DFT results

GGA-PBEsol predicts that Ag5Al4 [P-1] has a cell volume per atom of 16.1 Å^3/atom.